First-principles data

* Sc2AsPSe8 [P1]: vdW-DF-cx formation energy per atom -0.64 eV atom⁻¹
* AlAu2Zr [Fm-3m]: r²SCAN+rVV10 D(E) averaged from about 0.2 eV below to about 0.2 eV above EF 0.313 states/eV per atom, mean carrier speed at the Fermi energy 7.629 10⁵ m/s
* Hg2Cd4Se4TeS [Cm]: revTPSS (remark: doubtful: it includes the strain energy of another functional's geometry) formation energy per atom -0.38 eV atom⁻¹
* BeCd6SeTe6 [R3m]: HSE06 calculated minimum direct energy gap 1.363 eV, harmonic mean of the directional hole effective masses 0.306 mₑ